DFT results

Task: estimate the DFT (LDA) result for the (11-20) facet of hexagonal CuYP (space group P-6m2, No. 187) (film 9.7 angstroms in thickness).
Answer: electronic density of states near the Fermi level (within about 0.2 eV) 0.591 states/eV per atom

Task: estimate the MS0 result for tetragonal Ga5CuTi4 (space group P4/m, No. 83) (remark: doubtful: it includes the strain energy of another functional's geometry).
Answer: heat of formation -0.50 eV per atom

Task: estimate the LDA+U result for trigonal Pd2MnO6 (space group P-31m, No. 162).
Answer: maximum local spin moment 3.103 μ_B

Q: What does DFT-PBEsol give for orthorhombic NbY3O7 (space group C222_1, No. 20)?
A: The direction-averaged hole mass m_h (harmonic mean) is 1.872 m_0, the isotropic shear modulus μ (Hill approximation) is 80.82 GPa, the Young's modulus (Voigt–Reuss–Hill average) is 204.7 GPa, the largest normal-mode wavenumber at the simulation cell's Brillouin-zone center is 850.1 cm⁻¹, the ν (Hill average) is 0.266 and the longitudinal sound velocity v_l (polycrystalline) is 6.824 km/s.
In the lab, NbY3O7 (Fm-3m) shows a Young's modulus of 236 GPa.

Task: estimate the r²SCAN+SOC result for the (10-10) facet of hexagonal ZnSc6Te2 (space group P-62m, No. 189) (film 13.3 angstroms in thickness).
Answer: electronic density of states near the Fermi level (within about 0.2 eV) 1.109 states/eV per atom

Q: What does DFT-r2SCAN give for a neutral interstitial C atom (C_i) in cubic AlTa6Ge (space group Pm-3, No. 200) (cell size N_atoms = 32)?
A: The electronic density of states near the Fermi level (within about 0.4 eV) is 0.854 states/eV per atom.

Task: estimate the DFT-HSE06 result for the (100) facet of tetragonal Zn3SSe2 (space group I-4m2, No. 119) (film 5.9 angstroms in thickness).
Answer: calculated minimum vertical band gap 3.026 eV

Q: What does DFT-r2SCAN give for Cl substituting for O (ClO) (next to 1 Mg and 3 Mo) in orthorhombic Mo2MgO5 (space group Cmcm, No. 63) (1 in every 30 substituted)?
A: The average bond length at the dopant site (4 nearest neighbors) is 2.523 angstrom.

Q: What does SCAN+rVV10 give for orthorhombic Pt4Zr3Si4 (space group Immm, No. 71)?
A: The heat of formation is -1.23 eV per atom.

Task: estimate the DFT-r2SCAN result for the (110) surface of CsVCl6 (space group F-43m) (14.2 Å film).
Answer: ionisation energy 7.41 eV

Task: estimate the DFT-r2SCAN result for the (10-11) surface of PtAu2 (space group P-3m1) (11.6 Å film).
Answer: E_vac − E_F 5.31 eV

Q: What does DFT-r2SCAN give for the (100) facet of orthorhombic ordered Ga0.5Al0.5N (space group Pca2_1, No. 29) (film 13.6 angstroms in thickness)?
A: The electron affinity (EA) is 3.21 eV.